First-principles data

monoclinic hafnium dioxide, nearest-neighbor F_O–In_Hf pair, charge -1, spin 1/2, on the O site with 3 Hf at a mean 2.08 Å, about C1 symmetry, nucleus: O with 2 Hf at 2.01 to 2.02 Å and 1 In at 2.29 Å, 2.29 Å from the atom with the most spin by HSE06 (remark: this charge is never the stable one) -> ¹⁷O HFC principal value A_ii (lowest in magnitude) -36.6 MHz, intermediate-magnitude principal value of the ¹⁷O hyperfine tensor -37.0 MHz, principal component of A(¹⁷O) with the largest absolute value -51.5 MHz, core-polarization contribution to the ¹⁷O isotropic hyperfine coupling constant 3.20 MHz